1. HfCuZn (space group P-6m2): DFT-r2SCAN shortest Cu–Zn distance 2.46 Å, shortest Hf–Zn distance 2.88 Å
2. CaCuZn (space group Pmma): DFT-r2SCAN shortest Cu–Zn distance 2.45 Å, shortest Ca–Cu distance 3.04 Å
3. Ti2MnIr2PdAl2 (space group P-4m2): DFT-r2SCAN shortest Ti–Ir distance 2.57 Å, shortest Ti–Mn distance 2.57 Å, shortest Ir–Al distance 2.60 Å, shortest Mn–Al distance 2.60 Å, shortest Pd–Al distance 2.64 Å
4. monoclinic MnRbICl₆ (space group Cm, #8): r2SCAN+U+rVV10 shortest Mn–Cl distance 2.26 Å, shortest I–Cl distance 2.54 Å, shortest Rb–Cl distance 3.36 Å
5. RbLi2AcSb2 (space group P-3m1): r2SCAN+rVV10 shortest Li–Sb distance 2.80 Å, shortest Ac–Sb distance 3.43 Å, shortest Rb–Li distance 3.69 Å
6. cubic AlMgCaSr (space group F-43m, #216): DFT-r2SCAN shortest Ca–Mg distance 3.41 Å, shortest Sr–Al distance 3.41 Å, shortest Sr–Mg distance 3.41 Å
7. monoclinic AlAuLa₄ (space group P2₁/m, #11): DFT-r2SCAN shortest La–Au distance 2.92 Å, shortest La–Al distance 3.24 Å
8. orthorhombic SrTl₂LiI₅ (space group Cmc2₁, #36): r2SCAN+rVV10 shortest Li–I distance 2.67 Å, shortest Sr–I distance 3.23 Å, shortest Tl–I distance 3.44 Å